PBE+D3(BJ) run on HgTe (P63/mmc) finished: theoretical Eg = 0.00 eV; vs expt.: HgTe (zincblende, F-43m): band gap 0.0 eV (298 K, zero-gap, direct)
PBEsol run on monoclinic C1 Ge1 Si6 (Pm, no. 6), +0.8% uniaxial strain along [010] finished: theoretical Eg = 0.00 eV
HSE06@PBE run on rhombohedral ordered Mg0.5Hg0.5S (R3m, no. 160), -2.4% biaxial strain in the (0001) plane finished: theoretical Eg = 1.76 eV
PBEsol run on cubic Ag1 Cl6 Cs2 Y1 (Fm-3m, no. 225) finished: theoretical Eg = 3.69 eV
LDA+U run on LiCaVF6 (P-31c), on the lattice of LiCaInF6 finished: theoretical Eg = 1.65 eV
HSE06@PBE run on orthorhombic ordered Mg0.5Zn0.5SnO3 (Pmc21, no. 26) finished: theoretical Eg = 2.99 eV
HSE03 run on orthorhombic Al1 B7 P8 (Pmm2, no. 25) finished: theoretical Eg = 0.73 eV
PBEsol run on C1 Cl4 O1 Sc4, 2D sheet, +1.5% biaxial strain in its plane finished: theoretical Eg = 0.00 eV
HSEsol run on rhombohedral Al2 Se2 Te1 (R-3m, no. 166) finished: theoretical Eg = 0.00 eV
LDA run on tetragonal Nb2 Ru9 Ta1 (P4/mmm, no. 123) finished: theoretical Eg = 0.00 eV
GW (G0W0@PBE) run on trigonal Al2 As1 In1 P2 (P3m1, no. 156), +1.12% shear strain between [1-100] and [11-20] finished: theoretical Eg = 1.12 eV
r²SCAN run on tetragonal Nb1 O6 Ru1 Sr2 (I4/m, no. 87), +1.5% biaxial strain in the (001) plane finished: theoretical Eg = 0.00 eV
HSE06+D3(BJ)-ATM run on 10H-zinc monosulfide (P63mc, no. 186) finished: theoretical Eg = 3.26 eV; vs expt.: ZnS (β, zincblende, F-43m): band gap 3.84 eV
r²SCAN run on tetragonal Ga1 Hf2 Li1 O6 (P4/mmm, no. 123) finished: theoretical Eg = 0.00 eV
PBEsol run on ordered MoS0.5Se1.5, 2D sheet, +1.6% biaxial strain in its plane finished: theoretical Eg = 1.45 eV
r²SCAN run on Li2AgBi (Fm-3m) finished: theoretical Eg = 0.00 eV